DFT results

When PaBO$_{4}$ (I4$_{1}$/a, no. 88) is calculated with r²SCAN, the net spin moment is 0.00 μ_B/atom. When LuCu$_{16}$B$_{15}$S$_{32}$ (P$\bar{4}$, no. 81) is calculated with B3LYP, the calculated band gap is 3.47 eV. When Ta$_{3}$W$_{12}$MoN$_{24}$ (Cm, no. 8) is calculated with r²SCAN, the ΔH$_{f}$ is -0.73 eV per atom. When the (100) surface of Ga9Ge2BiAs6 (C2) is calculated with RPBE, the adsorption energy of atomic hydrogen at the GGA-RPBE level is 0.04 eV, the OH adsorption energy (RPBE) is 0.08 eV and the ΔE(*H) − ΔE(*OH) (GGA-RPBE) is -0.04 eV. When Cr$_{4}$AlB$_{5}$ (Cmcm, no. 63) is calculated with r²SCAN, the surface energy γ of the lowest-energy face in its most stable termination is 1.53 J/m2 and the exposed Al fraction on the most stable surface (top view) is 92 %. We ran r2SCAN+U on Y$_{2}$HgMn$_{4}$Te$_{4}$O$_{24}$ (P1, no. 1) and found that its shear modulus G is 55 GPa and its tensile modulus is 143 GPa. We ran band alignment (HSE06, as a correction to r2SCAN+rVV10) on a (010)-oriented NaLiCdSiSe$_{4}$ surface (Pc, no. 7) (against: water) and found that its HSE06 driving force for photocatalytic H₂ evolution at pH 7 is 1.28 eV, its depth of the valence band edge below the water oxidation level at pH 7 with the HSE06 hybrid functional is 0.28 eV and its minimum HSE06 band-edge margin of the lowest-energy surface for straddling the water redox potentials at neutral pH is 0.28 eV. When Ba3(AsO4)2 (R-3m) is measured, the formation enthalpy is -3421.7 kJ/mol (298.15 K). We ran r²SCAN on Ba3(AsO4)2 (R-3m) and found that its ΔH$_{f}$ is -2.52 eV per atom. When Cs$_{2}$MgTe$_{2}$ (P4$_{2}$/mcm, no. 132) is calculated with HSE06, the calculated band gap is 2.99 eV. We ran r²SCAN on a (100)-oriented Ra$_{2}$Hf$_{6}$N$_{9}$ surface (P$\bar{1}$, no. 2) and found that its surface energy per unit area is 0.25 J/m2. We ran r²SCAN on Hf$_{6}$Nb$_{2}$C$_{7}$ (Fm$\bar{3}$m, no. 225) and found that its mass density is 11.56 g/cm3, its E$_{compound}$ − E$_{competing}$ phases is 81 meV per atom, its atomization energy per atom is 7.86 eV per atom and its DOS at the Fermi level is 0.34 per eV per atom. We ran r2SCAN+rVV10 on HgPd2Te6 (R-3) and found that its E$_{compound}$ − E$_{competing}$ phases is 38 meV per atom and its DOS at the Fermi level is 0.41 per eV per atom. We ran r2SCAN+D4 on Th$_{2}$SiTe$_{2}$ (P$\bar{3}$m1, no. 164) and found that its shear modulus G is 12 GPa and its tensile modulus is 31 GPa. When a (011)-oriented WIr surface (Pmma, no. 51) is calculated with r²SCAN, the work function Φ is 4.97 eV. When RbBa$_{4}$Nb$_{13}$O$_{22}$ (I4mm, no. 107) is calculated with r²SCAN, the mass density is 6.64 g/cm3, the E$_{compound}$ − E$_{competing}$ phases is 25 meV per atom and the DOS at the Fermi level is 0.17 per eV per atom. We ran r²SCAN on CoPd2Sn3Te3 (Pca21) and found that its ΔH$_{f}$ is -0.31 eV per atom. We ran r2SCAN+rVV10 on a (112)-oriented VCrP surface (Pnma, no. 62) and found that its surface energy per unit area is 2.09 J/m2. We ran r²SCAN on Si$_{5}$As$_{6}$O$_{25}$ (R3, no. 146) and found that its ΔH$_{f}$ is -1.93 eV per atom. We ran r2SCAN+U on Ni$_{2}$MoO$_{6}$ (P$\bar{3}$1m, no. 162) and found that its mass density is 5.87 g/cm3 and its E$_{compound}$ − E$_{competing}$ phases is 120 meV per atom. We ran r2SCAN+rVV10 on Mg$_{2}$SiTe$_{4}$ (I$\bar{4}$, no. 82) and found that its shear modulus G is 15 GPa and its tensile modulus is 40 GPa. When Fe$_{3}$AlSi$_{2}$ (P6/mmm, no. 191) is calculated with r²SCAN, the largest atom-resolved magnetic moment is 1.96 μB, the magnetization is 0.00 T, the magnitude of the spin polarisation of the Fermi-level density of states is 0.00 % and the energy advantage of parallel spin alignment over the best alternative arrangement is -37.6 meV per magnetic atom. When Ca$_{9}$W$_{2}$O$_{9}$ (I4/mmm, no. 139) is calculated with r²SCAN, the ΔH$_{f}$ is -2.77 eV per atom. When the (001) surface of K2ZnH4 (Pnma) is calculated with r²SCAN, the surface energy per unit area is 0.23 J/m2. When RaSiN$_{2}$ (I$\bar{4}$2d, no. 122) is calculated with r2SCAN+D4, the ΔH$_{f}$ is -1.20 eV per atom. Experimentally, NiMoO4 (C2/m) has a formation enthalpy of -1.816 eV/atom (298 K). When wolframite-type NiMoO4 (P2/c) is calculated with r2SCAN+U, the ΔH$_{f}$ is -1.74 eV per atom. We ran HSE06 on Ba$_{5}$MgSc$_{2}$W$_{2}$O$_{15}$ (R$\bar{3}$m, no. 166) and found that its ΔH$_{f}$ is -2.99 eV per atom. We ran r²SCAN on Mg$_{5}$O$_{4}$F$_{2}$ (P$\bar{3}$m1, no. 164) and found that its net spin moment is 0.00 μ_B/atom. When the (001) surface of Cs4BaSrTh2O8 (C2/m) is calculated with G0W0 from r2SCAN, with the vacuum from r2SCAN, the G0W0 ionization potential of the most stable surface is 2.92 eV and the E$_{vac}$ − E$_{CBM}$ (G_0W_0) is -1.32 eV. We ran r²SCAN on a (311)-oriented PtAlSi surface (Cmce, no. 64) and found that its surface energy per unit area is 1.40 J/m2. We ran r²SCAN on the (221) surface of Pt5Zn3 (Cmmm) and found that its surface energy per unit area is 1.54 J/m2. When PmSmMgSiO6 (P21) is calculated with r²SCAN, the mass density is 6.92 g/cm3 and the E$_{compound}$ − E$_{competing}$ phases is 48 meV per atom. When Cu$_{6}$TaO$_{8}$Cl (Fm$\bar{3}$m, no. 225) is calculated with r2SCAN+U+rVV10, the calculated band gap is 0.90 eV.